{"compound": "RbSmSe₄", "space_group": "P4/nbm", "method": "the Wannier-Mott model (on r2SCAN's masses and permittivity)", "binding energy of the exciton by the Wannier-Mott model [eV]": 0.101, "radius of the exciton by the Wannier-Mott model [Å]": 11.6}
{"compound": "Cd₂SeS", "space_group": "P3m1", "method": "the Wannier-Mott model (on r2SCAN's masses and permittivity)", "binding energy of the exciton by the Wannier-Mott model [eV]": 0.036, "radius of the exciton by the Wannier-Mott model [Å]": 33.9}
{"compound": "GeSb₂O₅", "space_group": "Pnma", "method": "the Wannier-Mott model (on r2SCAN's masses and permittivity)", "binding energy of the exciton by the Wannier-Mott model [eV]": 0.274, "radius of the exciton by the Wannier-Mott model [Å]": 5.2}
{"compound": "SrCaSn", "space_group": "Pnma", "method": "the Wannier-Mott model (on r2SCAN's masses and permittivity)", "binding energy of the exciton by the Wannier-Mott model [eV]": 0.013, "radius of the exciton by the Wannier-Mott model [Å]": 42.4}
{"compound": "orthorhombic CaTiO3", "space_group": "Pnma", "method": "the Wannier-Mott model (on r2SCAN's masses and permittivity)", "binding energy of the exciton by the Wannier-Mott model [eV]": 0.195, "radius of the exciton by the Wannier-Mott model [Å]": 6.6}
{"compound": "RbPrTe₄", "space_group": "P4/nbm", "method": "the Wannier-Mott model (on r2SCAN's masses and permittivity)", "binding energy of the exciton by the Wannier-Mott model [eV]": 0.062, "radius of the exciton by the Wannier-Mott model [Å]": 14.7}
{"compound": "CuGaGeS₄", "space_group": "I4̄", "method": "the Wannier-Mott model (on r2SCAN's masses and permittivity)", "binding energy of the exciton by the Wannier-Mott model [eV]": 0.051, "radius of the exciton by the Wannier-Mott model [Å]": 19.9}
{"compound": "K₂In₂Te₃", "space_group": "C2/m", "method": "the Wannier-Mott model (on r2SCAN's masses and permittivity)", "binding energy of the exciton by the Wannier-Mott model [eV]": 0.065, "radius of the exciton by the Wannier-Mott model [Å]": 18.5}
{"compound": "Hf₃SnO₈", "space_group": "P1", "method": "the Wannier-Mott model (on r2SCAN's masses and permittivity)", "binding energy of the exciton by the Wannier-Mott model [eV]": 0.570, "radius of the exciton by the Wannier-Mott model [Å]": 2.8}
{"compound": "In6WO12", "space_group": "R-3", "method": "the Wannier-Mott model (on r2SCAN's masses and permittivity)", "binding energy of the exciton by the Wannier-Mott model [eV]": 0.145, "radius of the exciton by the Wannier-Mott model [Å]": 10.3}